Calculated properties

[PET-OMat-S (machine-learned potential)] ScInGaN3 (P3m1, No. 156): energy of formation = -0.54 eV per atom
[DFT-PBE] MoGeSi (I4mm, No. 107): energy of formation = -0.29 eV per atom